DFT results

At the rev-vdW-DF2 level, atomic Sc adsorbed on Al/Sc-terminated Al3Sc(111) precovered with 10.3 N per nm² (1.16 nm² cell) (remark: the surface itself rearranges; may include a further rebuilding of the surface) shows a shortest bond from adsorbate Sc to surface Al of 2.75 Å.